DFT results

DFT-r2SCAN gives Zr3Co2AuAl3 [P-62m, hexagonal] a mean spins by Hirshfeld partitioning (Co) of 1.19 μB. DFT-r2SCAN predicts that Cr2Rh9Pd [P4/mmm] has a mean spins by Hirshfeld partitioning (Cr) of 2.62 μB.